Computed values

Q: What does DFT (r2SCAN) give for TaNi2Ru [Cmcm]?
A: The ρ is 12.88 g/cm3, the formation energy with respect to competing phases is -1 meV atom⁻¹, the atomisation energy per atom is 6.21 eV atom⁻¹ and the density of states at the Fermi level is 0.63 per eV per atom.

Task: estimate the DFT (r2SCAN) result for the lanthanum ruthenium arsenide La5Ru19As12 [P-62m].
Answer: ρ 9.66 g/cm3, formation energy with respect to competing phases 51 meV atom⁻¹, atomisation energy per atom 5.42 eV atom⁻¹ and density of states at the Fermi level 0.58 per eV per atom

Task: estimate the DFT (r2SCAN) result for ScRe2O6 [P21/c].
Answer: ρ 8.51 g/cm3, formation energy with respect to competing phases 4 meV atom⁻¹, atomisation energy per atom 6.30 eV atom⁻¹ and density of states at the Fermi level 0.33 per eV per atom

Task: estimate the DFT (r2SCAN) result for N2NbO2Ta [C2/m].
Answer: ρ 6.84 g/cm3, formation energy with respect to competing phases 42 meV atom⁻¹ and atomisation energy per atom 6.96 eV atom⁻¹

Task: estimate the r2SCAN+U result for the bismuth niobium molybdenum oxide BiNb8Mo7O32 [Fmmm].
Answer: ρ 6.06 g/cm3 and formation energy with respect to competing phases 41 meV atom⁻¹

Task: estimate the DFT (r2SCAN) result for Rh5In7 [I4mm].
Answer: ρ 9.27 g/cm3, formation energy with respect to competing phases 105 meV atom⁻¹, atomisation energy per atom 4.05 eV atom⁻¹ and density of states at the Fermi level 0.61 per eV per atom

Q: What does DFT (r2SCAN) give for the barium hafnium oxide Ba2HfO4 [Pbam]?
A: The ρ is 7.29 g/cm3, the formation energy with respect to competing phases is 143 meV atom⁻¹ and the atomisation energy per atom is 6.39 eV atom⁻¹.

Q: What does DFT (r2SCAN) give for the strontium aluminum germanide SrAl2Ge2 [P-3m1]?
A: The ρ is 4.12 g/cm3, the formation energy with respect to competing phases is -121 meV atom⁻¹, the atomisation energy per atom is 3.84 eV atom⁻¹ and the density of states at the Fermi level is 0.05 per eV per atom.

Task: estimate the DFT (r2SCAN) result for hexagonal Gd2O3.
Answer: ρ 8.48 g/cm3, formation energy with respect to competing phases 30 meV atom⁻¹ and atomisation energy per atom 7.00 eV atom⁻¹
In the lab, Gd2O3 (cubic, Ia-3) shows a density of 7.41 g/cm³.

Task: estimate the r2SCAN+rVV10 result for CaGeLi2O4 [I-42m].
Answer: ρ 3.70 g/cm3, formation energy with respect to competing phases -23 meV atom⁻¹ and atomisation energy per atom 5.09 eV atom⁻¹

Task: estimate the r2SCAN+rVV10 result for ordered Sb2Te1.5Se1.5 [Cm].
Answer: ρ 6.11 g/cm3, formation energy with respect to competing phases 3 meV atom⁻¹ and atomisation energy per atom 2.89 eV atom⁻¹

Task: estimate the DFT (r2SCAN) result for the rhodium oxide Rh2O3 [R-3c].
Answer: ρ 7.97 g/cm3, formation energy with respect to competing phases 7 meV atom⁻¹ and atomisation energy per atom 4.77 eV atom⁻¹
As measured, it has a density of 8.02 g/cm³ (I, corundum, 298 K, X-ray density).

Q: What does r2SCAN+U give for the gadolinium vanadium oxide GdVO4 [I41/a]?
A: The ρ is 6.18 g/cm3 and the formation energy with respect to competing phases is 21 meV atom⁻¹.
In the lab, GdVO4 (I41/amd) shows a density of 5.47 g/cm³ (single crystal).

Task: estimate the DFT (r2SCAN) result for A15 GaMo3.
Answer: ρ 9.86 g/cm3, formation energy with respect to competing phases -118 meV atom⁻¹, atomisation energy per atom 5.12 eV atom⁻¹ and density of states at the Fermi level 0.44 per eV per atom

Q: What does DFT (r2SCAN) give for the scandium nickel silicide ScNiSi3 [Cmmm]?
A: The ρ is 4.14 g/cm3, the formation energy with respect to competing phases is -22 meV atom⁻¹, the atomisation energy per atom is 5.18 eV atom⁻¹ and the density of states at the Fermi level is 0.24 per eV per atom.
Measurements on ScNiSi3 (Amm2) find a density of 4.09 g/cm³ (measured density).

Q: What does r2SCAN+rVV10 give for the tin oxide Sn5O6 [P21/c]?
A: The ρ is 6.02 g/cm3, the formation energy with respect to competing phases is 34 meV atom⁻¹ and the atomisation energy per atom is 4.65 eV atom⁻¹.

Task: estimate the DFT (r2SCAN) result for the barium zinc oxide Ba4ZnO [C2/m].
Answer: ρ 4.22 g/cm3, formation energy with respect to competing phases 136 meV atom⁻¹, atomisation energy per atom 2.94 eV atom⁻¹ and density of states at the Fermi level 0.71 per eV per atom

Task: estimate the DFT (r2SCAN) result for the ruthenium iridium oxide Ru2IrO6 [P321].
Answer: ρ 8.69 g/cm3, formation energy with respect to competing phases 93 meV atom⁻¹, atomisation energy per atom 5.11 eV atom⁻¹ and density of states at the Fermi level 0.36 per eV per atom

Task: estimate the DFT (r2SCAN) result for the gadolinium telluride Gd5Te7 [C2/m].
Answer: ρ 6.61 g/cm3, formation energy with respect to competing phases 1 meV atom⁻¹ and atomisation energy per atom 4.65 eV atom⁻¹

Q: What does DFT (r2SCAN) give for the lanthanum molybdenum oxide La5Mo2O12 [C2/m]?
A: The ρ is 6.16 g/cm3, the formation energy with respect to competing phases is -13 meV atom⁻¹ and the atomisation energy per atom is 6.68 eV atom⁻¹.

Q: What does r2SCAN+U give for the aluminum vanadium molybdenum oxide AlVMoO7 [Pnma]?
A: The ρ is 3.38 g/cm3 and the formation energy with respect to competing phases is 0 meV atom⁻¹.

Task: estimate the r2SCAN+D4 result for the niobium rhodium telluride Nb4Rh2Te13 [C2/m].
Answer: ρ 6.90 g/cm3, formation energy with respect to competing phases 40 meV atom⁻¹ and density of states at the Fermi level 0.16 per eV per atom

Q: What does DFT (r2SCAN) give for the V-Fe-Pt compound V2Fe3Pt3 [P4/mmm]?
A: The ρ is 13.17 g/cm3, the formation energy with respect to competing phases is 71 meV atom⁻¹, the atomisation energy per atom is 5.43 eV atom⁻¹ and the density of states at the Fermi level is 0.75 per eV per atom.

Q: What does r2SCAN+rVV10 give for the sodium copper manganese selenide NaCuMnSe2 [P3m1]?
A: The ρ is 4.90 g/cm3, the formation energy with respect to competing phases is 13 meV atom⁻¹ and the atomisation energy per atom is 3.66 eV atom⁻¹.